Formula & Symmetry & Theory & Result \\
\hline
AcCuSbH & P3m1 & r²SCAN shifted to the HSE06 gap & refractive index at long wavelengths 3.65; electronic permittivity 13.3; refractive index at 589 nm 5.79; birefringence at long wavelengths 0.079; birefringence at 589 nm 0.923; onset of direct absorption at 1 per μm 1.71 eV \\
FePd₃Pt₄ intermetallic & I4/mmm & r2SCAN meta-GGA & plasma frequency 5.31 eV; rms Fermi velocity 4.91 ×10⁵ m/s; resistivity times mean free path 10.3 ×10⁻¹⁶ Ω m²; lowest plasma frequency 4.14 eV; highest plasma frequency 5.80 eV; resistivity times mean free path along best axis 8.79 ×10⁻¹⁶ Ω m² \\
RaSbO2Cl & Cmcm & r2SCAN meta-GGA & electron density of states mass 1.5 m_e; effective density of conduction states at 300 K 4.6e+19 per cm³; distance to the next conduction band 1.13 eV; hole mass 3.5 m_e; hole density of states mass 6.1 m_e; effective density of valence states at 300 K 3.8e+20 per cm³ \\
Bi₄MgO₈ (bismuth magnesium oxide) & P1 & r2SCAN meta-GGA & electrons per atom (filled shells, Bi 6s) 1.5; band centre from the valence band top (filled shells, Bi 6s) -8.53 eV; electrons per atom (filled shells, Bi 6p) 1.3; band centre from the valence band top (filled shells, Bi 6p) -3.86 eV; electrons per atom (filled shells, O 2p) 5.0; band centre from the valence band top (filled shells, O 2p) -2.56 eV \\